DFT results

[PBEsol] Pb2HgSe2Te (Cm): G_VRH = 17.84 GPa, VRH Young's modulus = 45.30 GPa, Poisson's ratio from the Hill-averaged bulk and shear moduli = 0.269, longitudinal wave velocity of the polycrystalline aggregate = 2.577 km s⁻¹, isotropic aggregate V_S = 1.448 km s⁻¹, Debye temperature derived from elastic moduli = 155.6 K
[PET-OMat-S (machine-learned potential)] C4Cr2HfTa (R-3m, rhombohedral): G_VRH = 139.5 GPa, VRH Young's modulus = 343.9 GPa, C11 = 394.2 GPa, C12 = 133.7 GPa, C13 = 123.0 GPa, C33 = 381.4 GPa
[SevenNet-0 (machine-learned potential)] CdCuGaS3 (Cm, monoclinic), P1 order with 57% unlike pairs: G_VRH = 22.12 GPa, VRH Young's modulus = 59.29 GPa, max. Γ phonon freq. (computed cell) = 327.1 cm^-1, ΔE relative to the Cm configuration = 10.81 meV/atom, Poisson's ratio from the Hill-averaged bulk and shear moduli = 0.340, longitudinal wave velocity of the polycrystalline aggregate = 4.535 km s⁻¹
[MACE-MPA-0 (machine-learned potential)] LaCrO3 (Imma): G_VRH = 58.67 GPa, VRH Young's modulus = 157.0 GPa, Poisson's ratio from the Hill-averaged bulk and shear moduli = 0.338, longitudinal wave velocity of the polycrystalline aggregate = 6.102 km s⁻¹, isotropic aggregate V_S = 3.017 km s⁻¹, Debye temperature derived from elastic moduli = 436.7 K